First-principles data

## KAuSe2O8 (P-1)
PBEsol results
Hill-averaged shear modulus G_H: 5.64 GPa
VRH Young's modulus: 14.48 GPa
Voigt-Reuss-Hill Poisson ratio ν_VRH: 0.283
polycrystalline longitudinal sound velocity: 2.188 km s⁻¹
transverse sound velocity v_t of the polycrystalline aggregate: 1.203 km s⁻¹

## Mg5HgSe4Te2 (No. 156)
SevenNet-0 (machine-learned potential) results
Hill-averaged shear modulus G_H: 13.78 GPa
VRH Young's modulus: 37.14 GPa
single-crystal elastic constant C11: 59.84 GPa
single-crystal elastic constant C12: 32.94 GPa
single-crystal elastic constant C13: 29.01 GPa
single-crystal elastic constant C33: 65.14 GPa

## BaPbGe2O6 (No. 225)
PBEsol results
Hill-averaged shear modulus G_H: 114.5 GPa
VRH Young's modulus: 280.4 GPa
single-crystal elastic constant C11: 274.0 GPa
single-crystal elastic constant C12: 117.3 GPa
single-crystal elastic constant C44: 147.7 GPa
Voigt-Reuss-Hill Poisson ratio ν_VRH: 0.224

## YZrLi2 (No. 225)
SevenNet-l3i5 (machine-learned potential) results
Hill-averaged shear modulus G_H: 21.25 GPa
VRH Young's modulus: 54.24 GPa
single-crystal elastic constant C11: 60.26 GPa
single-crystal elastic constant C12: 30.49 GPa
single-crystal elastic constant C44: 26.97 GPa
Voigt-Reuss-Hill Poisson ratio ν_VRH: 0.276

## TiNb2N (No. 129)
PET-OMat-S (machine-learned potential) results
Hill-averaged shear modulus G_H: 47.53 GPa
VRH Young's modulus: 131.7 GPa
single-crystal elastic constant C11: 275.2 GPa
single-crystal elastic constant C12: 124.2 GPa
single-crystal elastic constant C13: 159.8 GPa
single-crystal elastic constant C33: 293.3 GPa

## BaS (P63/mmc)
PET-OMAD-S (machine-learned potential) results
Hill-averaged shear modulus G_H: 21.03 GPa
VRH Young's modulus: 54.03 GPa
single-crystal elastic constant C11: 62.33 GPa
single-crystal elastic constant C12: 34.27 GPa
single-crystal elastic constant C13: 21.92 GPa
single-crystal elastic constant C33: 97.62 GPa

## MgBiSbF12 (No. 1)
HSE06+D3(BJ) results
Hill-averaged shear modulus G_H: 15.58 GPa
VRH Young's modulus: 36.80 GPa
highest Γ-point phonon frequency of the simulation cell: 709.4 cm-1
formation energy referenced to the P-1 phases of MgBi2F12 and MgSb2F12: 0.285 meV atom⁻¹
Voigt-Reuss-Hill Poisson ratio ν_VRH: 0.181

## PtAs (No. 164)
PET-OMat-S (machine-learned potential) results
Hill-averaged shear modulus G_H: 29.14 GPa
VRH Young's modulus: 80.72 GPa
single-crystal elastic constant C11: 172.1 GPa
single-crystal elastic constant C12: 116.5 GPa
single-crystal elastic constant C13: 82.64 GPa
single-crystal elastic constant C33: 153.7 GPa

## In3Ga2Al2Sb7 (No. 119)
PET-MAD-S 1.6+D3(BJ) (machine-learned potential) results
Hill-averaged shear modulus G_H: 23.97 GPa
VRH Young's modulus: 61.64 GPa
single-crystal elastic constant C11: 84.76 GPa
single-crystal elastic constant C12: 21.10 GPa
single-crystal elastic constant C13: 37.50 GPa
single-crystal elastic constant C33: 69.28 GPa

## MgAg2Se4 (No. 88)
PBEsol results
Hill-averaged shear modulus G_H: 15.09 GPa
VRH Young's modulus: 41.50 GPa
single-crystal elastic constant C11: 71.24 GPa
single-crystal elastic constant C12: 32.61 GPa
single-crystal elastic constant C13: 57.16 GPa
single-crystal elastic constant C33: 101.3 GPa

## KNaCu2Te2 (P-3m1)
MACE-MPA-0 (machine-learned potential) results
Hill-averaged shear modulus G_H: 15.79 GPa
VRH Young's modulus: 40.04 GPa
single-crystal elastic constant C11: 86.41 GPa
single-crystal elastic constant C12: 35.74 GPa
single-crystal elastic constant C13: 9.88 GPa
single-crystal elastic constant C33: 27.55 GPa

## Cs2NaLiZn2Se4 (No. 21)
PET-OMat-S (machine-learned potential) results
Hill-averaged shear modulus G_H: 13.04 GPa
VRH Young's modulus: 32.45 GPa
Voigt-Reuss-Hill Poisson ratio ν_VRH: 0.244
polycrystalline longitudinal sound velocity: 2.972 km s⁻¹
transverse sound velocity v_t of the polycrystalline aggregate: 1.729 km s⁻¹
Debye temperature from elastic wave velocities: 187.5 K

## VRuAgZn (No. 216)
MACE-MPA-0 (machine-learned potential) results
remark: doubtful: the cell is unstable against strain in DFT
Hill-averaged shear modulus G_H: 19.63 GPa
VRH Young's modulus: 56.46 GPa
single-crystal elastic constant C11: 167.1 GPa
single-crystal elastic constant C12: 145.6 GPa
single-crystal elastic constant C44: 29.34 GPa
Voigt-Reuss-Hill Poisson ratio ν_VRH: 0.438

## LaYPtPd (No. 216)
PET-OMat-S (machine-learned potential) results
Hill-averaged shear modulus G_H: 17.90 GPa
VRH Young's modulus: 50.25 GPa
single-crystal elastic constant C11: 126.1 GPa
single-crystal elastic constant C12: 66.98 GPa
single-crystal elastic constant C44: 12.65 GPa
Voigt-Reuss-Hill Poisson ratio ν_VRH: 0.403

## CsTaOBrCl3 (No. 1)
PBEsol results
Hill-averaged shear modulus G_H: 7.13 GPa
VRH Young's modulus: 17.16 GPa
Voigt-Reuss-Hill Poisson ratio ν_VRH: 0.204
polycrystalline longitudinal sound velocity: 2.114 km s⁻¹
transverse sound velocity v_t of the polycrystalline aggregate: 1.289 km s⁻¹

## HfNb2Al (No. 123)
PET-OMAD-S (machine-learned potential) results
Hill-averaged shear modulus G_H: 51.45 GPa
VRH Young's modulus: 135.7 GPa
single-crystal elastic constant C11: 168.5 GPa
single-crystal elastic constant C12: 128.4 GPa
single-crystal elastic constant C13: 75.99 GPa
single-crystal elastic constant C33: 221.6 GPa

## CaTiIrIn (No. 216)
N12 results
Hill-averaged shear modulus G_H: 41.64 GPa
VRH Young's modulus: 111.9 GPa
single-crystal elastic constant C11: 166.9 GPa
single-crystal elastic constant C12: 96.00 GPa
single-crystal elastic constant C44: 46.35 GPa

## Nb2Si3C5 (No. 160)
PET-OMAD-S (machine-learned potential) results
Hill-averaged shear modulus G_H: 63.61 GPa
VRH Young's modulus: 172.5 GPa
single-crystal elastic constant C11: 346.3 GPa
single-crystal elastic constant C12: 99.68 GPa
single-crystal elastic constant C13: 124.0 GPa
single-crystal elastic constant C33: 419.6 GPa

## GaP (Cmc21)
PBEsol results
Hill-averaged shear modulus G_H: 52.67 GPa
VRH Young's modulus: 130.9 GPa
highest Γ-point phonon frequency of the simulation cell: 366.3 cm-1
Voigt-Reuss-Hill Poisson ratio ν_VRH: 0.243
polycrystalline longitudinal sound velocity: 6.100 km s⁻¹
transverse sound velocity v_t of the polycrystalline aggregate: 3.555 km s⁻¹
measured: GaP (F-43m): shear modulus = 56.5 GPa, Young's modulus = 142 GPa, longitudinal speed of sound = 6.33 km/s, transverse speed of sound = 3.75 km/s; GaP (zincblende, F-43m): Poisson's ratio = 0.307

## Ca2PdInN (P4/mmm)
PET-OMat-S (machine-learned potential) results
Hill-averaged shear modulus G_H: 33.14 GPa
VRH Young's modulus: 85.06 GPa
single-crystal elastic constant C11: 116.6 GPa
single-crystal elastic constant C12: 13.48 GPa
single-crystal elastic constant C13: 54.35 GPa
single-crystal elastic constant C33: 128.2 GPa

## GeAlSbSe (No. 156)
BEEF-vdW results
Hill-averaged shear modulus G_H: 10.87 GPa
VRH Young's modulus: 27.09 GPa
single-crystal elastic constant C11: 76.30 GPa
single-crystal elastic constant C12: 16.51 GPa
single-crystal elastic constant C13: 4.34 GPa

## Cd2Hg2SeTe3 (No. 156)
MACE-MPA-0 (machine-learned potential) results
Hill-averaged shear modulus G_H: 12.18 GPa
VRH Young's modulus: 32.72 GPa
single-crystal elastic constant C11: 53.61 GPa
single-crystal elastic constant C12: 31.25 GPa
single-crystal elastic constant C13: 21.09 GPa
single-crystal elastic constant C33: 58.27 GPa

## K2InI5 (No. 5)
PBEsol results
Hill-averaged shear modulus G_H: 2.38 GPa
VRH Young's modulus: 6.42 GPa
Voigt-Reuss-Hill Poisson ratio ν_VRH: 0.348
polycrystalline longitudinal sound velocity: 1.688 km s⁻¹
transverse sound velocity v_t of the polycrystalline aggregate: 0.814 km s⁻¹

## Zr2RhHg (No. 123)
PET-OMat-S (machine-learned potential) results
remark: doubtful: the cell is unstable against strain in DFT
Hill-averaged shear modulus G_H: 23.24 GPa
VRH Young's modulus: 65.23 GPa
single-crystal elastic constant C11: 127.7 GPa
single-crystal elastic constant C12: 116.5 GPa
single-crystal elastic constant C13: 95.19 GPa
single-crystal elastic constant C33: 145.4 GPa

## BaAlCuAs2 (No. 119)
PET-OMAD-S (machine-learned potential) results
Hill-averaged shear modulus G_H: 26.81 GPa
VRH Young's modulus: 69.75 GPa
single-crystal elastic constant C11: 126.9 GPa
single-crystal elastic constant C12: 23.55 GPa
single-crystal elastic constant C13: 35.34 GPa
single-crystal elastic constant C33: 87.58 GPa

## RuZn2 (P4/mmm)
MACE-MPA-0 (machine-learned potential) results
Hill-averaged shear modulus G_H: 37.88 GPa
VRH Young's modulus: 101.9 GPa
single-crystal elastic constant C11: 185.1 GPa
single-crystal elastic constant C12: 17.48 GPa
single-crystal elastic constant C13: 118.1 GPa
single-crystal elastic constant C33: 215.7 GPa

## Sr3CaSn2O8 (No. 6)
rigid-ion Morse (force field) results
Hill-averaged shear modulus G_H: 51.72 GPa
VRH Young's modulus: 133.6 GPa
highest Γ-point phonon frequency of the simulation cell: 692.4 cm-1
formation energy referenced to the Pbam phases of Ca2SnO4 and Sr2SnO4: 6.696 meV atom⁻¹
Voigt-Reuss-Hill Poisson ratio ν_VRH: 0.292
polycrystalline longitudinal sound velocity: 5.688 km s⁻¹

## Hf2CO (P4/nmm)
PBEsol results
remark: doubtful: two programs disagree under PBEsol
Hill-averaged shear modulus G_H: 93.65 GPa
Voigt-Reuss-Hill Poisson ratio ν_VRH: 0.319
polycrystalline longitudinal sound velocity: 5.119 km s⁻¹
transverse sound velocity v_t of the polycrystalline aggregate: 2.642 km s⁻¹
Debye temperature from elastic wave velocities: 385.6 K

## Na2CuNbS4 (I-42m)
PET-OMat-S (machine-learned potential) results
Hill-averaged shear modulus G_H: 6.90 GPa
VRH Young's modulus: 19.50 GPa
single-crystal elastic constant C11: 49.73 GPa
single-crystal elastic constant C12: 30.61 GPa
single-crystal elastic constant C13: 30.16 GPa
single-crystal elastic constant C33: 58.15 GPa

## Sc3FeO (Pm-3m)
PET-OMat-S (machine-learned potential) results
Hill-averaged shear modulus G_H: 58.88 GPa
VRH Young's modulus: 144.9 GPa
single-crystal elastic constant C11: 154.4 GPa
single-crystal elastic constant C12: 57.07 GPa
single-crystal elastic constant C44: 66.85 GPa
Voigt-Reuss-Hill Poisson ratio ν_VRH: 0.230

## Ag4Zn2Si2Se7S (No. 1)
PBEsol results
Hill-averaged shear modulus G_H: 18.69 GPa
VRH Young's modulus: 50.82 GPa
highest Γ-point phonon frequency of the simulation cell: 463.2 cm-1
formation energy referenced to the Pc phases of Ag2ZnSiS4 and Ag2ZnSiSe4: -0.062 meV atom⁻¹
Voigt-Reuss-Hill Poisson ratio ν_VRH: 0.359
polycrystalline longitudinal sound velocity: 3.966 km s⁻¹

## Ti2AlSn (No. 119)
PET-OMat-S (machine-learned potential) results
Hill-averaged shear modulus G_H: 60.31 GPa
VRH Young's modulus: 152.9 GPa
single-crystal elastic constant C11: 174.5 GPa
single-crystal elastic constant C12: 125.2 GPa
single-crystal elastic constant C13: 42.81 GPa
single-crystal elastic constant C33: 217.5 GPa